La2O3 (lanthanum oxide) (R-3c, no. 167), (01-12) facet by r2SCAN+rVV10 → IP 4.0 eV
(2-1-12)-oriented InSiAsO6 surface (P312, no. 149) by r2SCAN meta-GGA → IP 7.3 eV
(110)-oriented chalcopyrite BeSiN2 surface by r2SCAN meta-GGA → IP 6.4 eV
orthorhombic PdS2 (Pbca), (001) surface by r2SCAN+rVV10 → IP 5.1 eV
Ca2HfO4 (calcium hafnium oxide) (Pbam, no. 55), (111) facet by r2SCAN meta-GGA → IP 4.9 eV
(102)-oriented B4AsP3 surface (I-42m, no. 121) by r2SCAN meta-GGA → IP 5.7 eV
(0001)-oriented KTa3MoSi8N16 surface (P-6m2, no. 187) by r2SCAN meta-GGA → IP 1.4 eV
Mg3MoO4(SO4)2 (I41/amd), (103) surface by r2SCAN meta-GGA → IP 7.3 eV
Si7O4N2 (P21), (001) surface by r2SCAN meta-GGA → IP 5.1 eV
NaReN2 (sodium rhenium nitride) (P63/mmc, no. 194), (0001) facet by r2SCAN+rVV10 → IP 2.6 eV
PbSn2I6 (P-31m), (0001) surface by r2SCAN meta-GGA → IP 6.2 eV
Cd3(CO3)2 (R-3c), (10-14) surface by r2SCAN meta-GGA → IP 5.8 eV
SrSc2O4 (Pnma), (100) surface by r2SCAN meta-GGA → IP 3.5 eV
Cs2ZrSnTe4 (Pbcm), (100) surface by r2SCAN+rVV10 → IP 3.9 eV
Ni(NO3)2 (R-3), (02-21) surface by r2SCAN+U+rVV10 → IP 7.9 eV
CaO3 (calcium oxide) (P-421m, no. 113), (101) facet by r2SCAN+rVV10 → IP 4.8 eV